First-principles data

HSE06 predicts that a Pb substitutional on Ge (Pb<sub>Ge</sub>) in C11b MoGe<sub>2</sub> (1 in 18) (remark: doubtful: the average over energy may be far from the value at the Fermi level itself, and can even change the other way) has an electronic DOS in a window of about ±0.4 eV centered on the Fermi energy of 0.122 states/eV per atom.

PBEsol gives a Nb substitutional on Zr (Nb<sub>Zr</sub>) in yttrium scandium zirconium antimonide (YSc<sub>2</sub>ZrSb<sub>2</sub>) (space group I4mm) (1 in 5) a ΔE<sub>sub</sub> of 1.42 eV.

v2-sregTM predicts that a Bi substitutional on Sn (Bi<sub>Sn</sub>) in titanium tin niobium sulfide (TiSnNbS<sub>6</sub>) (space group Cm) (25% Bi) has an electronic DOS in a window of about ±0.4 eV centered on the Fermi energy of 0.318 states/eV per atom.

r²SCAN predicts that Ca<sub>4</sub>Co<sub>4</sub>SiGeN<sub>2</sub> (space group C2/m) has a volume per atom of 16.7 A^3/atom.